Calculated properties

cubic quadruple perovskite SrMn7O12 by r2SCAN+U → magnetisation 1.54 T, spin polarisation at Fermi level 100 %
Gd3YFe4O12 (space group Pm) by r2SCAN+U → magnetisation 0.36 T
Cs3NaU2Se6 (space group C2/m) by r2SCAN+rVV10 → magnetisation 0.12 T, spin polarisation at Fermi level 100 %
ScMnCo (space group Imma) by r2SCAN → magnetisation 0.94 T, spin polarisation at Fermi level -26 %
Ag6Mn3Cl14 (space group P3) by r2SCAN+U → magnetisation 0.27 T, spin polarisation at Fermi level 79 %
Li2CuP4O12 (space group P-1) by r2SCAN → magnetisation 0.052 T
CeSnOS2 (space group P4/nmm) by r2SCAN → magnetisation 0.067 T, spin polarisation at Fermi level 75 %
InV2Cl6 (space group P-31m) by r2SCAN+U+rVV10 → magnetisation 0.28 T, spin polarisation at Fermi level -3 %